Compound  System  Method  Remark  Initial-state Zn 1s core-level binding energy shift relative to the Zn average in the defect-free film [eV]  Initial-state Zn 1s core-level binding energy shift relative to the same atom in the defect-free structure [eV]
low-density non-crystalline InGaZnO₄ (mass density 4.75 g/cm³)  Zn atom (bonded to 4 O; 1.94 Å from the defect) at an O vacancy (charge +2; the missing O was bonded to 1 In, 1 Ga and 1 Zn; nearest metals Zn at 1.9 Å, In at 2.2 Å, Ga at 2.5 Å, Ga at 3.2 Å and Ga at 3.3 Å)  r2SCAN  not checked against measurements; a learned potential made the glass; without the cell's charged background, about 0.2 eV higher per unit of positive charge; with the core hole its sign may differ  0.22  0.78